{"compound": "NiRhAs", "space_group": "P4/nmm", "method": "DFT (PBE)", "bulk modulus K [GPa]": 190}